DFT results

* cubic Mg2AgZn (Fm-3m), neutral antisite Zn on the Mg sublattice, 32-atom cell: r2SCAN meta-GGA N(E) within ~0.4 eV of EF 0.248 states/eV per atom